Computed values

We ran HSE06 on silicon-site manganese (MnSi) (site 2 of 2) in α-strontium metasilicate (substituted fraction x = 1/6) and found that its calculated largest spacing between adjacent energy levels near the Fermi level is 2.959 eV, its calculated HOMO-LUMO gap is 2.959 eV, its total spin moment m<sub>s</sub> of the cell is 3 Bohr magnetons and its maximum local spin moment is 2.476 Bohr magnetons.
When monoclinic InGaAl2P2SbAs [Cm] is calculated with PBEsol, the cell volume per atom is 24.1 Å³/atom.